1. VMg3O4 (10-1) surface in No. 13: r2SCAN+U surface formation energy 1.2 J/m2
2. In2BaTe4 (100) surface in No. 97: r2SCAN+rVV10 surface formation energy 0.3 J/m2